Calculated properties

LDA gives trigonal HfSn2O6 (#162) (under uniaxial strain of +2.4% in the [0001] direction) (remark: without LO-TO splitting) a highest optical phonon frequency at Γ of 716 cm⁻¹. SevenNet-0 (machine-learned potential) gives monoclinic Rb3LaCl6 (#12) (remark: without LO-TO splitting) a highest optical phonon frequency at Γ of 231 cm⁻¹. HSE gives tetragonal Sc2RhNi (#123) (remark: without LO-TO splitting) a highest optical phonon frequency at Γ of 319 cm⁻¹. r²SCAN gives triclinic B6AsP3Sb2 (#1) (remark: without LO-TO splitting) a highest optical phonon frequency at Γ of 774 cm⁻¹. GGA-PBEsol gives cubic MoV (#221) (remark: without LO-TO splitting) a highest optical phonon frequency at Γ of 300 cm⁻¹. r²SCAN predicts that orthorhombic ordered Cd0.5Zn0.5Te (#25) (remark: without LO-TO splitting) has a highest optical phonon frequency at Γ of 188 cm⁻¹. PET-OMat-S (machine-learned potential) predicts that rhombohedral ScIn2AlN4 (#166) (remark: without LO-TO splitting) has a highest optical phonon frequency at Γ of 621 cm⁻¹. SevenNet-l3i5 (machine-learned potential) predicts that cubic VFeCoZn (#216) (remark: without LO-TO splitting) has a highest optical phonon frequency at Γ of 253 cm⁻¹. PET-MAD-S 1.6 (machine-learned potential) predicts that hexagonal LuVN2 (#194) (using the LuNbN2 cell parameters) (remark: without LO-TO splitting) has a highest optical phonon frequency at Γ of 657 cm⁻¹. HSE predicts that BaPdSnSi2 (I4mm) (remark: without LO-TO splitting) has a highest optical phonon frequency at Γ of 282 cm⁻¹. GGA-PBEsol gives trigonal Ru3Al2Sn (#164) (remark: without LO-TO splitting) a highest optical phonon frequency at Γ of 302 cm⁻¹. SG4 gives rhombohedral KGeAs (#160) (remark: without LO-TO splitting) a highest optical phonon frequency at Γ of 264 cm⁻¹. GGA-PBEsol predicts that NaAsSe2 (R3m) (remark: without LO-TO splitting) has a highest optical phonon frequency at Γ of 231 cm⁻¹. HSE predicts that HgZn4Te5 (R3m) (remark: without LO-TO splitting) has a highest optical phonon frequency at Γ of 195 cm⁻¹. PET-MAD-S 1.6 (machine-learned potential) gives trigonal GeSi5C5Sn (#156) (at a pressure of 5 GPa) (remark: without LO-TO splitting) a highest optical phonon frequency at Γ of 934 cm⁻¹. HSE predicts that rhombohedral Ca2Ir3Si (#166) (remark: without LO-TO splitting) has a highest optical phonon frequency at Γ of 295 cm⁻¹. rev-vdW-DF2 gives Ta2Al (P63/mmc) (remark: without LO-TO splitting) a highest optical phonon frequency at Γ of 355 cm⁻¹. PET-OMAD-S (machine-learned potential) gives Li5Cu (P4/mmm) (on the lattice of Ag5Cu) (remark: without LO-TO splitting) a highest optical phonon frequency at Γ of 392 cm⁻¹. r²SCAN gives hexagonal ordered Sc2In0.5Al0.5 (#187) (+3% shear deformation between [0001] and [1-100]) (remark: without LO-TO splitting) a highest optical phonon frequency at Γ of 287 cm⁻¹. r²SCAN gives rhombohedral Hg2Zn3S2Se3 (#160) (using the Cd2Zn3S2Se3 cell parameters) (remark: without LO-TO splitting) a highest optical phonon frequency at Γ of 324 cm⁻¹. PET-OMat-S (machine-learned potential) predicts that orthorhombic MgHg2Te3 (#44) (remark: without LO-TO splitting) has a highest optical phonon frequency at Γ of 234 cm⁻¹. EAM (force field) predicts that CoCu3 (R-3m) (remark: without LO-TO splitting) has a highest optical phonon frequency at Γ of 290 cm⁻¹. PET-OMat-S (machine-learned potential) predicts that trigonal AgPbIrH6 (#156) (remark: without LO-TO splitting) has a highest optical phonon frequency at Γ of 1996 cm⁻¹. PET-OMAD-S+D3(BJ) (machine-learned potential) predicts that rhombohedral SiCl3 (#148) (remark: without LO-TO splitting) has a highest optical phonon frequency at Γ of 613 cm⁻¹. SevenNet-l3i5 (machine-learned potential) gives Zn2AlBiO6 (R3) (remark: without LO-TO splitting) a highest optical phonon frequency at Γ of 607 cm⁻¹. PET-OMat-S (machine-learned potential) predicts that tetragonal CuSiP2 (#115) (remark: without LO-TO splitting) has a highest optical phonon frequency at Γ of 496 cm⁻¹. r²SCAN gives rhombohedral RuCuBi2O6 (#146) (at a pressure of 6 GPa) (remark: not the ground state; doubtful; without LO-TO splitting) a highest optical phonon frequency at Γ of 614 cm⁻¹. rev-vdW-DF2 predicts that cubic MgIrRhAl (#216) (remark: without LO-TO splitting) has a highest optical phonon frequency at Γ of 351 cm⁻¹. MACE-MPA-0 (machine-learned potential) predicts that tetragonal Cu2SnGeP4 (#82) (remark: without LO-TO splitting) has a highest optical phonon frequency at Γ of 282 cm⁻¹. GGA-PBEsol gives Ba2CaZnC4O12 (Pm) (remark: without LO-TO splitting) a highest optical phonon frequency at Γ of 1561 cm⁻¹. HSE predicts that monoclinic Mg3CdHg2Se6 (#12) (using the Mg3CdHg2S6 cell parameters) (remark: without LO-TO splitting) has a highest optical phonon frequency at Γ of 353 cm⁻¹. HSE predicts that cubic AlAu3 (#221) (remark: without LO-TO splitting) has a highest optical phonon frequency at Γ of 163 cm⁻¹.